Computed values

Task: estimate the HSE12 result for the (11-20) Hf<sub>2</sub>GaC surface (R-3m, #166) (d<sub>slab</sub> = 9.8 Å).
Answer: electronic DOS in a window of about ±0.2 eV centered on the Fermi energy 0.351 states/eV per atom

Q: What does GGA-PBEsol give for the (001) surface of Hf2V2C3 (C2/m) (10.0 Å film)?
A: The electronic DOS in a window of about ±0.2 eV centered on the Fermi energy is 0.520 states/eV per atom, the spin polarization near the Fermi level is 16.72 % and the highest spin magnetic moment among all atomic sites is 0.619 Bohr magnetons.

Task: estimate the rev-vdW-DF2 result for TiWB<sub>2</sub> (Pmc2<sub>1</sub>, #26).
Answer: electronic DOS in a window of about ±0.2 eV centered on the Fermi energy 0.196 states/eV per atom

Task: estimate the vdW-DF2 result for a film with its surfaces parallel to the (110) planes of Ti<sub>2</sub>TaMo<sub>3</sub> (with a thickness of about 9 Å).
Answer: electronic DOS in a window of about ±0.2 eV centered on the Fermi energy 0.992 states/eV per atom

Q: What does r2SCAN meta-GGA give for BaRuP (P4/nmm, #129)?
A: The electronic DOS in a window of about ±0.2 eV centered on the Fermi energy is 0.571 states/eV per atom.

Task: estimate the HSEsol result for Sc<sub>2</sub>ZrCo<sub>3</sub> (P4/mmm, #123).
Answer: electronic DOS in a window of about ±0.2 eV centered on the Fermi energy 0.321 states/eV per atom, spin polarization near the Fermi level 31.56 % and highest spin magnetic moment among all atomic sites 1.462 Bohr magnetons

Task: estimate the r2SCAN meta-GGA result for the (10-11) Sn<sub>4</sub>SbP<sub>2</sub> surface (R-3m, #166) (d<sub>slab</sub> = 7.0 Å).
Answer: electronic DOS in a window of about ±0.2 eV centered on the Fermi energy 0.297 states/eV per atom

Task: estimate the HSEsol result for the (0001) Ni<sub>3</sub>Au<sub>2</sub>In<sub>2</sub> surface (R-3m, #166) (d<sub>slab</sub> = 20.0 Å).
Answer: electronic DOS in a window of about ±0.2 eV centered on the Fermi energy 0.359 states/eV per atom

Task: estimate the HSEsol result for WMoSiGe<sub>3</sub> (Cm, #8).
Answer: electronic DOS in a window of about ±0.2 eV centered on the Fermi energy 0.078 states/eV per atom

Q: What does HSE06 hybrid DFT give for a film with its surfaces parallel to the (110) planes of MgYAuCu (approx. thickness 7 Å, Li instead of the outermost Au) (remark: doubtful)?
A: The electronic DOS in a window of about ±0.2 eV centered on the Fermi energy is 0.547 states/eV per atom.

Task: estimate the r2SCAN+D3(BJ)-ATM result for ZrSnTe4 (P2/m) (remark: doubtful).
Answer: electronic DOS in a window of about ±0.2 eV centered on the Fermi energy 0.338 states/eV per atom

Task: estimate the rVV10 result for a free-standing 2D crystal of 2H-NbTe<sub>2</sub> (3-layer).
Answer: electronic DOS in a window of about ±0.2 eV centered on the Fermi energy 1.043 states/eV per atom

Q: What does HSE06 hybrid DFT give for the (110) Ti<sub>4</sub>Ta<sub>4</sub>W<sub>3</sub> surface (C2/m, #12) (d<sub>slab</sub> = 4.5 Å)?
A: The electronic DOS in a window of about ±0.2 eV centered on the Fermi energy is 0.908 states/eV per atom.

Task: estimate the GGA-PBEsol result for the (010) RaN<sub>2</sub> surface (C2/c, #15) (d<sub>slab</sub> = 6.7 Å).
Answer: electronic DOS in a window of about ±0.2 eV centered on the Fermi energy 0.641 states/eV per atom

Q: What does HSE06 hybrid DFT give for a film with its surfaces parallel to the (001) planes of Ta<sub>4</sub>Mo (film thickness ~8 Å, {100}-oriented with respect to the parent cubic axes, V in place of the outermost Ta)?
A: The electronic DOS in a window of about ±0.2 eV centered on the Fermi energy is 0.757 states/eV per atom.

Task: estimate the GGA-PBEsol result for Mg4Au3As (R-3m).
Answer: electronic DOS in a window of about ±0.2 eV centered on the Fermi energy 0.298 states/eV per atom

Task: estimate the DFT-LDA result for the (100) ScZr<sub>2</sub>Ni<sub>2</sub> surface (P4/mbm, #127) (d<sub>slab</sub> = 3.6 Å).
Answer: electronic DOS in a window of about ±0.2 eV centered on the Fermi energy 1.458 states/eV per atom

Q: What does MVS give for Ba<sub>2</sub>PtGa (R3m, #160)?
A: The electronic DOS in a window of about ±0.2 eV centered on the Fermi energy is 1.128 states/eV per atom.

Task: estimate the GGA-PBEsol result for the (10-10) surface of Y3NiIn5 (P-62m) (6.4 Å film) (remark: doubtful).
Answer: electronic DOS in a window of about ±0.2 eV centered on the Fermi energy 0.933 states/eV per atom

Q: What does HSE06 hybrid DFT give for the (110) GdPtSi surface (I4<sub>1</sub>md, #109) (d<sub>slab</sub> = 11.6 Å)?
A: The electronic DOS in a window of about ±0.2 eV centered on the Fermi energy is 0.410 states/eV per atom, the spin polarization near the Fermi level is 9.39 % and the highest spin magnetic moment among all atomic sites is 7.133 Bohr magnetons.

Q: What does r2SCAN+SOC give for the (110) W<sub>8</sub>Mo surface (I4/mmm, #139) (d<sub>slab</sub> = 20.0 Å)?
A: The electronic DOS in a window of about ±0.2 eV centered on the Fermi energy is 0.502 states/eV per atom.

Task: estimate the HSE12s result for the (100) Pt<sub>2</sub>PdB surface (Cmcm, #63) (d<sub>slab</sub> = 5.1 Å).
Answer: electronic DOS in a window of about ±0.2 eV centered on the Fermi energy 0.321 states/eV per atom

Task: estimate the GGA-PBEsol result for TiTa4Mn5 (P4/mmm).
Answer: electronic DOS in a window of about ±0.2 eV centered on the Fermi energy 0.616 states/eV per atom, G<sub>VRH</sub> 100.9 GPa, aggregate Young's modulus Y (VRH) 266.0 GPa, c<sub>11</sub> 458.1 GPa, c<sub>12</sub> 139.6 GPa and c<sub>13</sub> 135.8 GPa

Q: What does r2SCAN meta-GGA give for the (110) surface of NbRuCu (I4mm) (11.4 Å film)?
A: The electronic DOS in a window of about ±0.2 eV centered on the Fermi energy is 0.593 states/eV per atom.